surface reaction SiBrCH3_ads → CH3_ads + SiBr_ads on tetragonal MoSi2(112), Si termination by harmonic transition-state theory on RPBE//rev-vdW-DF2 (remark: the surface itself rearranges) → log10 of the forward rate constant in s⁻¹ (200 °C) -0.4, log10 of the forward rate constant in s⁻¹ (300 °C) 1.9, log10 of the forward rate constant in s⁻¹ (400 °C) 3.5, log10 of the backward rate constant in s⁻¹ (300 °C, per site at unit coverages) -0.6
gas-phase DEA reaction SeF6 + e⁻ → SeF5⁻ + F by CCSD(T)//ωB97X-D3(BJ) (remark: not checked against measurements) → thermochemical threshold energy at 0 K -1.21 eV
clean TiN(100) slab, O atom (in OH; bonded to H, and to Ti of the surface; donating an H bond to O; one of 2 alike) of reacted H2O2 (split into 2 × OH (on Ti)), coverage 0.86 per nm² by RPBE ΔSCF on r2SCAN+rVV10 geometries (remark: not checked against measurements; other products may be lower) → core-level O 1s binding-energy shift (relative to O bonded to H and O in gaseous H2O2, after adding the adsorbate-free surface's work function) -7.68 eV
Br-covered Ge(001)-2×1, reaction H(g) + Br* → HBr(g) (abstraction by a radical) at a surface Ge atom, 2.56 nm² cell by HSE06-D3(BJ)//r2SCAN+rVV10 with a ωB97M-V cluster correction (remark: r2SCAN+rVV10 missed its lab check on barriers; no saddle was found) → overall barrier (largest rise from any state to a later one, desorption included) 0.34 eV
TiSi2 [Fddd], V_Si, with a the shortest axis and c the longest by RPBE + transition-state theory with r2SCAN vibrations (remark: the same calculation in r2SCAN missed its lab check on diffusion in compounds) → log10 of the defect's own diffusion coefficient in cm²/s at 300 °C (along c) -7.9
amorphous Ga-Zn-O with Ga:Zn = 1:5, Zn atom (bonded to 4 O; 2.27 Å from the defect) at an O vacancy (charge +2; the missing O was bonded to 4 Zn; nearest metals Zn at 2.1 Å, Zn at 2.3 Å, Zn at 2.3 Å, Zn at 2.4 Å and Zn at 2.9 Å) by r²SCAN (remark: such values missed their lab check; a learned potential made the glass) → quadrupole coupling C_Q of ⁶⁷Zn -28.2 MHz, field-gradient asymmetry η 0.72
a-SiO2 with a surface OH coverage of 4.1 per nm², reaction [C2H2N3]* + Mo(CO)6 → [C2H2N3]Mo(CO)5* + CO at a full inhibitor layer of 1,2,4-triazole (bound by triazole + OH* → C2H2N3* + H2O; 3.4 per nm²), 1.45 nm² cell by r2SCAN+rVV10 (remark: not checked against measurements; one patch of a glass that a learned potential made; the slab has a lower form) → reaction energy (from the separated reactants to the adsorbed products) 0.02 eV, reaction energy (from the separated reactants to the separated products) 0.21 eV
diamond cubic Si [Fd-3m], Ba_Si by r²SCAN (remark: this charge state isn't settled; may be far off, from a poor partition) → Bader charge of the Ba atom (defect charge +2) 1.26 e
Ru(0001) (clean surface), hexanethiol adsorbed, 1.01 nm² cell by transition-state theory on rev-vdW-DF2//r2SCAN+rVV10 (remark: this method missed its lab check on desorption) → Arrhenius activation energy of molecular desorption (250 °C) 1.94 eV, log10 of the rate constant of molecular desorption in s⁻¹ (150 °C) -4.4, log10 of the rate constant of molecular desorption in s⁻¹ (250 °C) 0.0, log10 of the rate constant of molecular desorption in s⁻¹ (350 °C) 3.0, log10 of the rate constant of molecular desorption in s⁻¹ (450 °C) 5.2
gaseous NbCl5(AsH3)⁺, doublet, in loosely held pieces, cation of: (arsine)pentachloroniobium by ωB97X-D3(BJ) (remark: DFT may falsely share the charge between the ion's pieces) → Hirshfeld charge on the Nb atom 0.77 e, least positive Hirshfeld charge on one Cl atom -0.12 e, most positive Hirshfeld charge on one Cl atom -0.03 e, Hirshfeld spin population on the Nb atom 0.02, lowest Hirshfeld spin population on one Cl atom 0.01, highest Hirshfeld spin population on one Cl atom 0.26
gas-phase oxidative addition RhCp + CH4 → RhH(CH3)Cp by ωB97X-D3(BJ) → reaction entropy at 298 K and 1 bar -132.0 J/(mol K), zero-point contribution to the reaction enthalpy 1.4 kJ/mol
gas-phase reaction ScCp2(NH2) → ScCp2 + NH2 by a collision-limit estimate on PBE0-D3(BJ) (remark: not checked against measurements) → log10 of an upper bound on the high-pressure rate constant in s⁻¹ (200 °C) -22.6, log10 of an upper bound on the high-pressure rate constant in s⁻¹ (300 °C) -15.5, log10 of an upper bound on the high-pressure rate constant in s⁻¹ (400 °C) -10.5
single Sr adatom on a free-standing pristine 1T-HfSe2 monolayer by rev-vdW-DF2 on r2SCAN+rVV10 geometries (remark: not checked against measurements; may not be converged) → barrier to pass through the sheet from where it lands 4.72 eV
bimolecular surface reaction of MoO2Cl2 and Si(CH3)3 adsorbates to MoO2Cl and SiCl(CH3)3 adsorbates on the (110) face of molybdenum by r2SCAN+rVV10//rev-vdW-DF2 (remark: this method puts whole depositions too far uphill) → reaction energy (each species adsorbed separately) 1.39 eV
F interstitial in amorphous In-Ga-Zn-O (In:Ga:Zn = 1:4:1), at a site where it rests at charge -1 as a fluoride ion, with F bonded to Ga at 1.96 Å, Ga at 2.11 Å, Fermi level at the conduction band minimum, against ½F2 by HSE06 (relaxed in HSE06) (remark: a learned potential made the glass; not checked against measurements; one site in one model) → formation energy (charge -1) -3.11 eV
Cu(111) (clean surface), reaction C3H7Cl2Si* → C3H7* + Cl2Si* at a full inhibitor layer of trichloro(propyl)silane (bound by Si(nPr)Cl3 → SiC3H7Cl2* + Cl*; 2.0 per nm²), 1.48 nm² cell by transition-state theory on rev-vdW-DF2//r2SCAN+rVV10 (remark: r2SCAN+rVV10 missed its lab check on layers' densities and losses; an unconfirmed saddle; the product can fall back, so it assumes a further step that takes 1 s; the products may lie far above their lowest places; with estimated vibrations) → log10 of the net rate per site in s⁻¹, ignoring competing reactions (150 °C) -17.5, log10 of the net rate per site in s⁻¹, ignoring competing reactions (250 °C) -14.1, log10 of the net rate per site in s⁻¹, ignoring competing reactions (350 °C) -11.9, log10 of the net rate per site in s⁻¹, ignoring competing reactions (450 °C) -10.2
isolated neutral C–Ag atom pair, lowest electronic state found, the interaction energy over the bare nuclei's repulsion by scalar-relativistic r2SCAN (remark: not checked against measurements) → screening function (1 Å apart) 0.00921, screening function (1.1 Å apart) 0.00604, screening function (1.2 Å apart) 0.00382, screening function (1.3 Å apart) 0.00225, screening function (1.4 Å apart) 0.00114, screening function (1.5 Å apart) 0.000361
Br on Te's site in free-standing monolayer GaTe by rev-vdW-DF2 (remark: a lower bound, as the guest's own compounds aren't counted; not checked against measurements) → formation energy when neutral (Ga-rich, with Br from solid Br) 0.03 eV, formation energy when neutral (Te-rich, with Br from solid Br) 0.61 eV
TiCu3 [Pmmn], r2SCAN structure, axes a < c < b by r²SCAN → ballistic conductance per area (across the (111) plane) 0.607 ×10¹⁵ S/m²
a-Al2O3/a-InGa3Zn2O8 interface with a nearby oxygen vacancy, 1.3 Å into the amorphous Al2O3 from interface 2, total charge +1, reaction: H in the O vacancy → the vacancy + H on a nearby anion by HISS + transition-state theory with a kT/h prefactor (remark: one path at one site in one model; not checked against measurements) → log10 of the zero-point-corrected forward rate per second (at 125 °C) -12.2, log10 of the zero-point-corrected forward rate per second (at 400 °C) -1.7, log10 of the zero-point-corrected reverse rate per second (at 125 °C) 2.8, log10 of the zero-point-corrected reverse rate per second (at 400 °C) 7.1
isolated neutral Se–Cs atom pair, lowest electronic state found, relative to the separate atoms by scalar-relativistic ωB97M-V (remark: not checked against measurements) → interaction energy (0.7 Å apart) 919.9 eV, interaction energy (0.8 Å apart) 560.0 eV, interaction energy (0.9 Å apart) 352.4 eV, interaction energy (1 Å apart) 231.5 eV, interaction energy (1.1 Å apart) 156.9 eV, interaction energy (1.2 Å apart) 107.9 eV
ion-pair process e⁻ + SiCl2(NH3) → [SiCl2]⁻ + [NH3]⁺ + e⁻ (gas phase) by r2SCAN-D4//ωB97X-D3(BJ) (remark: not checked against measurements) → thermochemical threshold energy at 0 K 9.50 eV
ScGe [Cmcm], averaged over orientations, single crystal with fully diffuse surfaces by PBEsol + a Boltzmann size-effect model (remark: not checked against measurements; its bulk resistivity comes from a calculation that missed its lab check) → square-wire resistivity at 295 K (5 nm wide) 97.1 μΩ cm, square-wire resistivity at 295 K (10 nm wide) 63.6 μΩ cm, square-wire resistivity at 295 K (20 nm wide) 47.0 μΩ cm, square-wire resistivity at 295 K (50 nm wide) 37.6 μΩ cm
ZB GaN:Zn,O (8.33% of cations replaced by Zn, 8.33% of anions by O), stress-free, one quasi-random Ga44Zn4N44O4 cell by LDA (remark: not checked against measurements) → lattice constant a 4.462 Å
RhSi [P213], off-center C on the Si site by r²SCAN (remark: not checked against measurements) → formation energy relative to that of C's most stable site (extreme Rh-rich limit, where a native defect costs no energy) 0.00 eV, formation energy relative to that of C's most stable site (extreme Si-rich limit, where a native defect costs no energy) 1.62 eV, formation energy relative to that of C's most stable site (chemical potentials midway between their two extremes) 0.25 eV
amorphous In-Zn-O with In:Zn = 1:3, Zn atom (bonded to 4 O; 2.43 Å from the defect) at an O vacancy holding two H (charge +2; as one H on metal and a hydroxyl; the missing O was bonded to 1 In and 3 Zn; nearest metals Zn at 2.0 Å, Zn at 2.3 Å, Zn at 2.4 Å, In at 2.4 Å and Zn at 3.2 Å) by LAK on r2SCAN geometries (remark: such values missed their lab check; a learned potential made the glass; the sign means little, as η is near 1) → quadrupole coupling C_Q of ⁶⁷Zn -24.2 MHz
amorphous InGaZnO4 of low density (5.24 g/cm³), O atom (bonded to 1 Ga and 2 Zn; 3.36 Å from the defect) at an O vacancy holding two H (charge +2; as one H on metal and a hydroxyl; the missing O was bonded to 2 Ga and 1 Zn; nearest metals Ga at 1.7 Å, Ga at 1.9 Å, In at 4.0 Å, Ga at 4.0 Å and Zn at 4.2 Å) by HSE06 on r2SCAN geometries (remark: such values missed their lab check; a learned potential made the glass) → quadrupole coupling C_Q of ¹⁷O 4.29 MHz
SrAg2Si2 [I4/mmm], (110) top surface, current in that plane and perpendicular to [1-11], single crystal with fully diffuse surfaces by r2SCAN + a Boltzmann size-effect model (remark: not checked against measurements; its bulk resistivity comes from a calculation that missed its lab check) → thin-film resistivity at 295 K (5 nm thick) 25.1 μΩ cm, thin-film resistivity at 295 K (10 nm thick) 18.1 μΩ cm, thin-film resistivity at 295 K (20 nm thick) 14.3 μΩ cm
dissociative electron capture by CBr yielding C⁻ + Br in the gas phase by B2GP-PLYP-D3(BJ)//ωB97X-D3(BJ) (remark: not checked against measurements) → thermochemical threshold energy at 0 K 2.10 eV
a shorted capacitor of wurtzite AlN (0001) between IrO2-ended SrIrO3(001) electrodes, 8 cation planes thick, cubic perovskite SrIrO3 strained to fit the film, single domain by spin-polarized r2SCAN+rVV10 on geometries relaxed without spin (remark: the same calculation in HSE06 missed its lab check; an electrode reconstructed; an interface reacted) → electron barrier (interface that the polarization points away from) 3.42 eV, electron barrier (interface that the polarization points toward) 2.99 eV, hole barrier (interface that the polarization points away from) 1.49 eV, hole barrier (interface that the polarization points toward) 1.92 eV
a-HfO2 with a surface OH coverage of 6.7 per nm², reaction toluidine → toluidine* (which only swaps a proton with the surface; toluidine = p-toluidine), 1.19 nm² cell by rev-vdW-DF2//r2SCAN+rVV10 (remark: not checked against measurements; one patch of a glass that a learned potential made; other bonds change too; the step only swaps a proton, and leaves the molecule whole) → reaction energy (from the separated reactants to the adsorbed products) -1.30 eV
NaCl-type AlN with In substituting 16.7% of the cations, stress-free, one quasi-random Al40In8N48 cell by r²SCAN (remark: not checked against measurements) → lattice constant a 4.168 Å